{"compound": "low-density non-crystalline InGaZnO₄ (mass density 5.24 g/cm³)", "system": "O atom (bonded to 2 In and 2 Zn; to 2 In and 1 Zn without the defect; 3.39 Å from the defect) at interstitial H (charge -1; as a hydroxyl; nearest metals In at 2.6 Å, In at 2.6 Å, Ga at 2.7 Å, Ga at 2.8 Å and In at 2.8 Å)", "method": "DFT (r2SCAN)", "remark": "such values missed their lab check; a learned potential made the glass; metals trap two of the electrons, and in HSE06 such forms are almost never as stable as charge +1", "¹⁷O quadrupolar coupling constant C_Q [MHz]": 4.57, "EFG asymmetry parameter η": 0.48}